[HSEsol] orthorhombic Ti2BiSb3 (titanium bismuth antimonide) in Fmm2, no. 42, (001)-plane biaxial strain: +0.5%: calculated band gap = 0.00 eV